* TiCu2 [P6/mmm], (10-10) surface, 14.5 Å film: PBEsol vacuum work function 4.86 eV
* YMoO3 (100) [#62], slab thickness = 11.8 Å: LDA (remark: not the ground state; doubtful) vacuum work function 3.48 eV
* La3Ta2N6 (101) [#139], slab thickness = 11.9 Å: HISS vacuum work function 2.18 eV
* TiBi4 [P4/mcc], (101) surface, 8.9 Å film: vdW-DF vacuum work function 3.99 eV
* Sc4AgZn2Al (10-10) [#166], slab thickness = 6.8 Å: HSE06 vacuum work function 3.40 eV
* LaAgAl4Ge2 (10-10) [#166], slab thickness = 3.7 Å: LDA vacuum work function 4.34 eV
* YZrAs (100) [#129], slab thickness = 8.1 Å: AM05 vacuum work function 2.83 eV
* MgTiAu4, slab model of the (010) surface, thickness ≈ 9 Å, indexed as {001} in the underlying tetragonal cell: WC vacuum work function 4.68 eV
* Ba2SrAg [Pnma], (100) surface, 12.7 Å film: HSE06 vacuum work function 2.43 eV
* TiTaMoRh (110) [#216], slab thickness = 6.6 Å: MGGAC vacuum work function 4.70 eV
* HfPtSi2 (010) [#31], slab thickness = 11.4 Å: PBEsol vacuum work function 3.94 eV
* Ge2Te3 [#166], two-dimensional structure, 2 ML: r2SCAN vacuum work function 4.96 eV
* LaRhSi (001) [#198], slab thickness = 9.5 Å: PBEsol vacuum work function 3.30 eV
* Ti2Ni, slab model of the (101) surface, approx. thickness: 14 Å, orientation: {310} (parent cubic basis), substitution: Zr for outermost Ti: vdW-DF3-opt2 vacuum work function 3.41 eV
* Ag5Al6 (100) [#12], slab thickness = 9.3 Å: HISS vacuum work function 4.13 eV
* CaSc4Zn5 (110) [#123], slab thickness = 9.5 Å: r2SCAN vacuum work function 3.68 eV
* ThCuPO (100) [#129], slab thickness = 3.9 Å: PBEsol vacuum work function 3.87 eV
* MgZr2Pt (110) [#99], slab thickness = 7.0 Å: PBEsol vacuum work function 3.86 eV
* dititanium carbide, slab model of the (100) surface, ca. 10 Å thick, outermost titanium exchanged for tantalum: HSE06 vacuum work function 3.48 eV
* Sc5SiSe4, (100) film, about 9 Å thick ({310} on the underlying cubic axes), with S for the outermost Se: PBEsol vacuum work function 3.10 eV
* Bi2Sb4S4Te5, Sn_{Bi} (next to 2 S and 4 Te) in a sheet, on 1 of 4 sublattice sites: LDA vacuum work function 5.23 eV
* MgRuGa, (100) film, about 10 Å thick (on the ordered crystal's own axes), with Zn for the outermost Ga: PBEsol vacuum work function 4.27 eV
* MgPd2As, slab model of the (001) surface, around 8 Å in thickness, indices relative to the ordered structure's axes, outermost Mg exchanged for Cd: HSE06 vacuum work function 4.74 eV
* LaRhGe (110) [#109], slab thickness = 4.6 Å: BEEF-vdW vacuum work function 3.29 eV